Computed values

1. non-crystalline Al2O3 carrying 7.2 OH per nm² of surface, surface O atom (bonded to 2 Al, and to In of the adsorbate; 2.2 Å below the adsorbate-free surface's top heavy atom) beside the adsorbed product of the step O-H* + InMe3 → O-InMe2* + CH4, coverage 0.90 per nm²: r2SCAN+rVV10 (remark: one small patch, and a learned potential made the glass; the surface is metastable, as it has a lower form; the product may have lower forms) minimum O–Al bond length 1.78 Å, longest O-Al bond distance 1.84 Å, O(surface)-In(adsorbate) bond distance 2.23 Å